Computed values

At the r²SCAN level, the MgZnO₂ (112̄0) surface (space group P3m1) (4.9 Å thin film) shows a mean NN distance of 1.903 Å, a film thickness t from the outermost nuclear positions of 3.263 Å and a min. internuclear distance of 1.864 Å. At the PBEsol level, the Al₂NP (112̄0) surface (space group R3m) (3.4 Å thin film) shows a mean NN distance of 1.927 Å, a film thickness t from the outermost nuclear positions of 2.658 Å and a min. internuclear distance of 1.802 Å. At the r²SCAN+D3(BJ) level, a free-standing 2D crystal of NbMoSe₄ (space group Cm) (1 layer thick) shows a mean NN distance of 2.550 Å, a geometric thickness (center to center of the outermost atoms) of 3.355 Å, a lattice parameter a of 3.395 Å and a cell parameter along the b axis of 5.878 Å. At the PBEsol level, a (100)-oriented surface of MgGeO₃ (magnesium metagermanate) (space group C2/m) (12.4 Å thin film) shows a mean NN distance of 1.812 Å, a film thickness t from the outermost nuclear positions of 12.18 Å and a min. internuclear distance of 1.719 Å. At the PBEsol level, the CrAlB₃ (010) surface (space group Cm) (7.3 Å thin film) (remark: doubtful) shows a mean NN distance of 1.896 Å, a film thickness t from the outermost nuclear positions of 6.302 Å and a min. internuclear distance of 1.652 Å. At the PBEsol level, the NiAs-type SnCu (112̄0) surface (6.2 Å thin film) shows a mean NN distance of 2.572 Å, a film thickness t from the outermost nuclear positions of 4.097 Å and a min. internuclear distance of 2.494 Å. At the PBEsol level, the face-centered cubic lithium (110) surface (10.7 Å thin film) shows a mean NN distance of 3.027 Å, a film thickness t from the outermost nuclear positions of 9.166 Å and a min. internuclear distance of 3.020 Å. At the PBEsol level, a (110) thin film of FeRh (iron rhodium) (ca. 10 Å thick, outermost iron exchanged for aluminum) shows a mean NN distance of 2.533 Å, a geometric thickness (center to center of the outermost atoms) of 8.486 Å and a nearest-neighbour separation between a substitutional atom and the host film of 2.569 Å.